Simulation summary

SnVRh2 (space group I4/mmm, #139) | r2SCANh | spin moment per V atom 1.99 μ_B
V2CAs (space group P63/mmc) | RPBE | spin moment per V atom 0.00 μ_B
Cr3Si-type V3Ge | r2SCAN+rVV10 | spin moment per V atom 0.12 μ_B
Au2V (space group Cmcm, #63) | vdW-DF3-opt2 | spin moment per V atom 1.82 μ_B
LaVI5O16 (space group P21/c) | r2SCAN+D3 | spin moment per V atom 0.70 μ_B
lacunar spinel V4GaSe8 (space group F-43m, #216) | LDA | spin moment per V atom 0.00 μ_B
Sr2V3O18Se5 (space group Pnma, #62) | r2SCANh | spin moment per V atom 0.71 μ_B
MoPt2-type Pt2V | r2SCAN-L | spin moment per V atom 0.00 μ_B